Mg<sub>2</sub>Ir<sub>5</sub>B<sub>2</sub>P in P4/mbm, tetragonal | r2SCAN | mean Bader charge on magnesium atoms 1.66 e | mean Bader charge on iridium atoms -0.69 e | mean Bader charge on boron atoms 0.09 e | mean Bader charge on phosphorus atoms -0.04 e